We ran r2SCAN on monoclinic La4Al4SeS (space group C2/m) and found that its density of states within about 0.2 eV of the Fermi level is 0.393 states/eV per atom.
We ran BEEF-vdW on HfZrGe2 (space group R-3m) (on the lattice of HfTiGe2) and found that its density of states within about 0.2 eV of the Fermi level is 0.232 states/eV per atom and its mean Fermi velocity is 4.771 10⁵ m/s.
We ran TPSS on hexagonal TaInS2 (space group P-6m2) ([0001] axis strained by +2.4%, remaining dimensions unchanged) and found that its density of states within about 0.2 eV of the Fermi level is 0.386 states/eV per atom, its mean Fermi velocity is 5.129 10⁵ m/s and its uniaxial stress, positive in tension is 2.585 GPa.
When Ti2LiSb3 (space group P-4m2) is calculated with HSE06, the density of states within about 0.2 eV of the Fermi level is 0.286 states/eV per atom.
When trigonal Ta4CuAl3 (space group P3m1) is calculated with r2SCAN+SOC, the density of states within about 0.2 eV of the Fermi level is 0.702 states/eV per atom.
When Sc4CSe3 (space group Cmmm) is calculated with LDA, the density of states within about 0.2 eV of the Fermi level is 0.389 states/eV per atom.
We ran mBEEF on tetragonal HfPtPd2 (space group P4/mmm) and found that its density of states within about 0.2 eV of the Fermi level is 0.127 states/eV per atom.
When orthorhombic HfV3C4 (space group Pmm2) is calculated with r2SCAN, the density of states within about 0.2 eV of the Fermi level is 0.504 states/eV per atom.